{"compound": "α-alumina", "space_group": "R3̄c, rhombohedral", "system": "F_{O}–Mg_{Al}, charge +1, spin 1/2, about C1 symmetry, nucleus: F with 2 Al at 1.88 to 2.06 Å and 1 Mg at 1.93 Å, part of the defect, 4.11 Å from the atom with the most spin", "method": "DFT-HSE06", "remark": "HSE06, which gave the structure, may spread the hole too far; in a test radical the isotropic part was over 25% off the all-electron value", "¹⁹F isotropic hfc constant [MHz]": -0.40, "anisotropic hf coupling A_aniso of ¹⁹F (A∥ = A_iso + 2A_aniso) [MHz]": 0.88}
{"compound": "SiH₃CH₃* → CH₃* + SiH₃* step on the Ni/Si-terminated NiSi(010) slab (bulk axes ordered b < a < c)", "method": "optB88-vdW//rev-vdW-DF2", "remark": "not checked against measurements; a pose with a barely broken bond is lower", "energy of reaction with all species adsorbed separately [eV]": -0.50}
{"compound": "fluorinated (001)-oriented m-HfO₂ slab with 7.6 bridge-bonded F atoms per nm²", "system": "N atom (bonded to 2 C and Hf) of intact adsorbed HfCp(NMe2)3, coverage = 0.95/nm2", "method": "r²SCAN ΔSCF on r²SCAN+rVV10 geometries", "remark": "not checked against measurements; one of several forms of this termination; the surface is metastable, as it has a lower form", "N 1s binding-energy shift relative to gas-phase HfCp(NMe2)3 (N bonded to 2 C and Hf), averaged over 3 atoms of this kind [eV]": 0.50, "initial-state N 1s binding energy shift vs. N bonded to 2 C and Hf in gas-phase HfCp(NMe2)3, mean of 3 such atoms [eV]": 1.55, "final-state (screening) part of the N 1s shift relative to N bonded to 2 C and Hf in gaseous HfCp(NMe2)3, a mean over 3 such atoms [eV]": -1.05}
{"compound": "copper dialuminide (CuAl₂)", "space_group": "I4/mcm, tetragonal", "system": "random distribution of Ta on the Al sublattice, mean over directions with stationary atoms, defect-to-lattice-site ratio 6.2:100, or 9% of the aluminum positions", "method": "LDA + Kubo-Greenwood on PBEsol geometries", "residual resistivity ρ0 [μΩ·cm]": 72.9, "ratio of residual resistivity ρ0 to defect content [μΩ cm per % of sites]": 12}
{"compound": "a free-standing (-111) film of 6 cation layers cut from monoclinic (P21/c) Hf0.5Zr0.5O2", "system": "Hf and Zr in alternate planes, with 2 H2O taken up on each face, doped with 1 Ge for Hf per 44 Å² cell, dopants in the middle layers", "method": "r²SCAN+rVV10", "remark": "not checked against measurements", "energy of solution of germanium from rutile GeO₂, forming monoclinic HfO₂ [eV per Ge]": 1.150}
{"compound": "OH-terminated α-cristobalite SiO₂(101) with 4.9 single Si-OH groups per nm²", "system": "band of the bend of CH bonded to two C and Hf (the 6th highest in wavenumber of 6 such; 6 modes per cell) at the reacting site before the step O-Hf(C5H5)2Cl* + H2O → O-Hf(C5H5)2(OH)* + HCl (earlier: HfCp2Cl2 binds at O-H and loses Cl as HCl), 1.6 nm² surface cell", "method": "r²SCAN+rVV10", "remark": "such values missed their lab check in r2SCAN+rVV10", "lowest harmonic frequency in the band [cm^-1]": 815, "harmonic wave number of the uppermost mode in the band [cm^-1]": 865}
{"compound": "a-In–Ga–Zn–O with cation ratio In:Ga:Zn = 3:1:1", "system": "O atom (neighbours Zn at 2.06 Å (which has 4 O), In at 2.14 Å (6 O), In at 2.20 Å (5 O), In at 2.22 Å (5 O); 2.68 Å from the defect) at an O vacancy (charge +2; the missing O was bonded to 2 In and 2 Zn; nearest metals Zn at 2.2 Å, In at 2.5 Å, Zn at 2.6 Å, In at 2.7 Å and Zn at 3.6 Å), spectral broadening 1 eV, measured ZnO peak used as the energy calibration standard", "method": "r²SCAN with half a core hole", "remark": "not checked against measurements; a learned potential made the glass", "oxygen K-edge photoabsorption cross section at peak 1 of 3 [Mb]": 1.25, "O K-edge absorption cross section at the 2nd of 3 peaks [Mb]": 0.81, "O K-edge XANES peak cross-section (peak 3 of 3) [Mb]": 0.99}
{"compound": "gaseous MoCp(CO)(NO)", "system": "name: carbonyl(cyclopentadienyl)(nitrosyl)molybdenum", "method": "binary-encounter-Bethe (BEB) theory on G0W0 levels//ωB97X-D3(BJ)", "remark": "not checked against measurements", "total electron-impact ionization cross section at 50 eV [Å²]": 23.1, "total electron-impact ionization cross section at 70 eV [Å²]": 24.5, "total electron-impact ionization cross section at 100 eV [Å²]": 24.0, "total electron-impact ionization cross section at 200 eV [Å²]": 19.4, "total electron-impact ionization cross section at 500 eV [Å²]": 11.6, "total electron-impact ionization cross section at 1000 eV [Å²]": 7.05}
{"compound": "β-Si₃N₄(0001) terminated with 6.0 NH₂/nm² and 6.0 NH/nm²", "system": "etch step (*N)2TiF2 + HF(g) + H2O(g) → (*N)TiF3 + *NH + H2O(g) (HF breaking the Ti-N back bond, with H2O as the proton's relay; once the site has reacted with 1 HF; Ti in place of the reacting Si atom; the site also has a dative bond to *NH2), 1.50 nm² supercell", "method": "r²SCAN+rVV10", "remark": "not checked against measurements; a better way to the gas may need less", "E_des of the gaseous product [eV]": 0.55}
{"compound": "reaction H2O* + O* → 2 OH* on Al/Rh-terminated RhAl(110) precovered with 6.9 Al(CH3) per nm²", "system": "supercell area of 1.01 nm²", "method": "harmonic transition-state theory on r²SCAN+rVV10//rev-vdW-DF2", "remark": "the same calculation in rev-vdW-DF2 missed its lab check on clean surfaces' barriers; an adsorbed state may be short-lived; the surface itself rearranges; the layer rearranges into a higher form than its reference, and a lower one may exist", "log10 k_fwd (s⁻¹ per site, unit coverages) at 200 °C": 4.2, "log10 k_fwd (s⁻¹ per site, unit coverages) at 300 °C": 5.1, "log10 k_fwd (s⁻¹ per site, unit coverages) at 400 °C": 5.8}
{"compound": "the reaction CH3CHNCH3* → CH3CNCH3* + H* on Co/Si-terminated CoSi2(110)", "method": "r²SCAN+rVV10//rev-vdW-DF2", "remark": "the same calculation in rev-vdW-DF2 missed its lab check", "Ea from the adsorbed reactant [eV]": 0.37, "TS energy vs. gas-phase reactant [eV]": -1.50}
{"compound": "reaction AlCpCl2* → AlCl2* + (Cp)* on Al/Cu-terminated η2-CuAl(001) (axes b < c < a)", "method": "rev-vdW-DF2", "remark": "this method puts whole depositions too far uphill", "energy of reaction with all species adsorbed separately [eV]": 0.10}
{"compound": "P42/nmc-phase ZrO₂ whose cation sites are 12.5% Eu and whose O sites are 3.12% vacant, the vacancies compensating the dopant", "system": "fully relaxed Zr₂₈Eu₄O₆₂ supercell, one special quasi-random structure", "method": "DFT-r2SCAN", "remark": "not checked against measurements", "shortest lattice parameter of the pseudocubic cell [Å]": 5.157, "second-longest pseudocubic lattice parameter [Å]": 5.158, "max(apc, bpc, cpc) [Å]": 5.190}
{"compound": "P63mc phase of ZnO incorporating 2.6×10²¹ Ti atoms per cm³ in place of 6.25% of its Zn atoms", "system": "periodic charge-neutral dopants, lattice of the undoped crystal from r2SCAN, site point group m, no spin-orbit coupling", "method": "LAK on r²SCAN geometries", "remark": "not checked against measurements; another form is close in energy, and other methods may prefer it", "ΔE_VBM (doped minus undoped, host cores aligned) [eV]": -0.022, "retained spectral weight at the valence band maximum (VBM) [%]": 74, "Ti contribution to the valence band maximum [%]": 0.2, "minority-minus-majority spin splitting of the valence band maximum (VBM) [eV]": 0.002, "ΔE_CBM (doped minus undoped, host cores aligned) [eV]": 0.024, "Bloch character retained by the conduction band edge [%]": 96}
{"compound": "Ta₂AlC", "space_group": "P6₃/mmc, hexagonal", "system": "Nb_{Al} center", "method": "PBEsol on r²SCAN geometries", "remark": "not checked against measurements", "Nb impurity formation energy, referenced to bulk Nb and bulk Al [eV]": 0.97}
{"compound": "monoclinic zirconia", "system": "Hf_{Zr}–Ta_{Zr}, q = +1", "method": "DFT-r2SCAN", "O Bader charge (mean of 2 atoms, 3.1 Å from defect centre) [e]": -1.31, "QTAIM charge of a single Zr atom 3.2 Å away from the defect centre [e]": 2.67, "QTAIM charge of a single O atom 3.2 Å away from the defect centre [e]": -1.30, "QTAIM charge of a single O atom 3.7 Å away from the defect centre [e]": -1.32, "QTAIM charge of a single O atom 3.9 Å away from the defect centre [e]": -1.35, "QTAIM charge of a single Zr atom 4.4 Å away from the defect centre [e]": 2.67}
{"compound": "Si–H bond cleavage in SiF₃-H by NH₂O⁻ in aqueous solution", "system": "3 additional explicit water molecules, 1 M etchant, associative mechanism", "method": "DLPNO-CCSD(T)/CBS//B3LYP-D4 plus ωB97M-V/SMD solvation", "remark": "this method missed its lab check", "Gibbs energy of the fourth transition state relative to the separated reactants (Si-H breaks and H transfer, 25 °C) [kJ/mol]": -24.3, "ΔG of the product complex vs. separated reactants (25 °C) [kJ/mol]": -153.7}
{"compound": "F-covered GaN(101̄0) at a coverage of 8.1 F atoms/nm², starting from the clean surface", "system": "reaction 1/2 F2(g) → F(surface), 0.99 nm² supercell", "method": "RPBE//r²SCAN+rVV10", "remark": "not checked against measurements; a rebuilt layer, which a real surface needn't reach", "coverage-averaged reaction energy, 0 → this coverage [eV]": -3.21, "average ΔE of reaction over the coverage range from 6.1 per nm² to the present coverage [eV]": -3.64}
{"compound": "reaction Si2H6* → 2 SiH3* on Co/Si-terminated CoSi(100) precovered with 3.2 Me-amd per nm²", "system": "1.56 nm² cell, Me-amd: N,N'-dimethylacetamidinate", "method": "rev-vdW-DF2", "remark": "the layer has a lower arrangement that the search missed; the saddle has no imaginary mode on a rigid slab", "breaking Si–Si bond length in the transition state [Å]": 3.37, "Bader charge on the adsorbate in the transition state (net) [e]": -0.18, "ΔZPE‡ (forward) [eV]": -0.01}
{"compound": "W(110) with 0.9 Cl/nm² on the terrace", "system": "etch step *WCl2 + *Cl → WCl3(g) (the W is an adatom, and takes Cl from the terrace), 1.13 nm² supercell", "method": "r²SCAN+rVV10", "remark": "the open-shell product is less sure", "ZPVE correction to the reaction energy to the isolated products [eV]": -0.04}
{"compound": "W on Ga's site with added H near the interface of amorphous HfO2 on amorphous InGaZnO4", "system": "6.1 Å into the amorphous InGaZnO4 from interface 1", "method": "DFT-r2SCAN", "remark": "one site in one model; one charge is only metastable; includes a wider rearrangement of the stack; an unsure charge correction; not checked against measurements", "E(+4/+3) − EV, with EV of amorphous InGaZnO₄ [eV]": 2.75}
{"compound": "GaAs(110), with one OH on each top Ga and one H on each top As", "system": "etch step *Ga + *AsH + HF(g) + NH3(g) → *Ga-F + *AsH-H + NH3(g) (HF splitting its H-F bond over Ga and AsH, with NH3 as the proton's relay), 1.35 nm² cell", "method": "RPBE//r²SCAN+rVV10", "remark": "not checked against measurements; a better way to the gas may need less; other bonds change too; the surface is metastable, as it has a lower form", "Ea,overall (largest rise from any state to a later one, incl. desorption) [eV]": 1.76}
{"compound": "Ni migration along the Σ5 (310)[001] symmetric tilt grain boundary in fcc Rh", "method": "DFT-r2SCAN", "remark": "this method missed its lab check", "activation energy Q for diffusion parallel to [001], incl. any defect formation [eV]": 1.43}
{"compound": "Ir(100) surface reaction Ir(acac)3* → Ir(CH₃C(O)CHC(CH₂)O)(acac)2* + H*", "system": "acac: acetylacetonate", "method": "optB88-vdW//rev-vdW-DF2", "remark": "the same calculation in rev-vdW-DF2 missed its lab check", "Ea from the adsorbed reactant [eV]": 0.75, "TS energy vs. gas-phase reactant [eV]": -2.38}
{"compound": "first intermediate in the aqueous cleavage of the Si-O bond of Si(OH)F₂-OSiH₃ (a cluster model of SiO₂) by water", "system": "4 further explicit waters, in pure water, associative path; at this point: adduct", "method": "ωB97M-V/SMD//B3LYP-D4", "WBI of the Si–O bond to the leaving group": 0.69, "IAO charge on the central Si atom [e]": 1.98, "q_IAO(leaving O) [e]": -1.03}
{"compound": "Ca-doped m-Hf₀.₅Zr₀.₅O₂ (P21/c), 6.25 cat% Ca, with 3.12% compensating O vacancies", "system": "+2% biaxial strain relative to the polar phase's (111) plane, lowest-energy orientation for this phase, one Hf₁₅Zr₁₅Ca₂O₆₂ SQS cell", "method": "DFT-PBEsol", "remark": "not checked against measurements", "total energy relative to the ferroelectric orthorhombic (Pca2_1) film [meV per formula unit]": -10.0}
{"compound": "Ga DB (As_2O back-bonded) near Al₂O₃/In₀.₅Ga₀.₅As(001) with cation termination", "system": "0.5 Å into the In0.5Ga0.5As from interface 1, the upper cation-terminated (001) face of In0.5Ga0.5As against Al2O3, total charge 0, reaction: Ga-H + HF → Ga-F + H2", "method": "DFT-HSE06", "remark": "one path at one site in one model; not checked against measurements", "Ea,fwd [eV]": 0.47, "reverse reaction barrier [eV]": 0.95, "ΔE = E_final − E_initial [eV]": -0.48}
{"compound": "encounter complex for gas-phase conversion of MoOF₄ and Zn(C₂H₅)₂ into MoO(C₂H₅)F₃ and Zn(C₂H₅)F by ligand exchange", "system": "total electron spin 0", "method": "r²SCAN-D4//ωB97X-D3(BJ)", "remark": "not checked against measurements", "relative enthalpy at 298 K (vs. separated reactants) [kJ/mol]": -27.5}
{"compound": "Si₃H₈(ads) → SiH₃SiHSiH₃(ads) + H(ads) over Si-precovered (14.4 per nm²) Ru/Si-terminated RuSi(110) of the CsCl type", "system": "supercell area of 0.97 nm²", "method": "rev-vdW-DF2", "remark": "not checked against measurements; the surface itself rearranges", "energy of reaction with all species adsorbed separately [eV]": -0.52}
{"compound": "process H₂O₂ + Si(OH)₃(OGa(OH)₂(H₂O)) → Ga(OH)₂(OOH)(H₂O) + Si(OH)₄ in the aqueous phase", "system": "in pure water, 1 M undissociated molecules, continuum solvation only", "method": "r²SCAN-D4/SMD//B3LYP-D4", "remark": "checked against only a few measurements", "Gibbs free energy change for the reaction at 25 °C [kJ/mol]": 20.6}
{"compound": "HZO (HfZrO₄)", "space_group": "Pc, monoclinic", "system": "Ga_{Hf}–N_{O}, polar orthorhombic phase, Hf and Zr in alternate (001) planes, charge +1, spin 1/2, on the O site with 2 Hf and 1 Zr at a mean 2.11 Å, about C1 symmetry, nucleus: O with 1 Hf at 2.11 Å, 2 Zr at 2.11 to 2.23 Å and 1 Ga at 2.15 Å, 2.97 Å from the atom with the most spin", "method": "r²SCAN on HSE06 geometries", "remark": "in a test radical the isotropic part was over 25% off the all-electron value", "isotropic ¹⁷O hyperfine constant A_iso [MHz]": -2.44, "¹⁷O anisotropic HFCC A_aniso (A∥ = A_iso + 2A_aniso) [MHz]": -1.21}
{"compound": "an O vacancy with added H near the interface of amorphous HfO2 on amorphous Al2O3", "system": "0.1 Å into the amorphous Al2O3 from interface 1", "method": "HISS", "remark": "one site in one model; a metastable level in HSE06; the glass itself may hold the carrier; the passivant doesn't stay bonded at the defect; its depth differs with its charge; the same calculation in HSE06 missed its lab check", "E(+3/+2) − EV, with EV of amorphous HfO₂ [eV]": 5.55}